Q: What does r2SCAN meta-GGA give for Sc$_{2}$TaN$_{3}$ (space group P6$_{3}$/mmc, #194)?
A: The rms Fermi velocity is 3.76 10⁵ m/s.

Task: estimate the r2SCAN meta-GGA result for EuTh2B6C3 (space group R-3m).
Answer: mass per unit volume 7.99 g/cm3, signed distance to the hull of all other phases (positive above) 33 meV atom⁻¹, cohesive energy 6.69 eV atom⁻¹ and density of states at the Fermi level 0.35 per eV per atom